Computed values

rev-vdW-DF2 gives atomic F adsorbed on Si-terminated NbSi2(10-12) precovered with 16.3 F per nm² (1.53 nm² cell) (remark: the surface itself rearranges; the layer rearranges into a higher form than its reference, and a lower one may exist; the layer has a lower arrangement that the search missed; may include a further rebuilding of the surface) a shortest interfacial F–Si bond, adsorbate F to surface Si of 1.59 Å.